Calculated properties

| Crystal | Space group | System | Functional | Volume [Å3/atom] |
|---|---|---|---|---|
| Al2RhRu2Ti | Cmmm | - | BEEF-vdW | 14 |
| cyanogen (C2N2) | Pbca | at p = 3 GPa | r2SCAN+D3(BJ)-ATM | 13 |
| BaAgBr6 | R-3m | - | PET-MAD-S 1.6 (machine-learned potential) | 32 |
| Pt2S3Se3Ta | Cm | - | HSE06+D3(BJ) | 19 |
| Cr6Al2GaC3 | C2/m | - | MACE-MPA-0 (machine-learned potential) | 11 |
| Se6Sn2Zr | C2/m | - | rVV10 | 27 |
| AlCu3 | P6_3/mmc | - | PET-OMat-S (machine-learned potential) | 12 |
| Ag5InSb | P4/mmm | - | r2SCAN+rVV10 | 20 |